Computed values

HSE06 ΔSCF on r2SCAN geometries predicts that the vacancy–vacancy complex (V_Be–V_O) in alpha-BeO (charge 0, atom: Be with 3 O at 1.54 to 1.56 Å, 2.0 Å from the defect) (remark: such values missed their lab check, which had only other elements) has a core-level Be 1s binding-energy shift (relative to the perfect crystal) of 0.94 eV.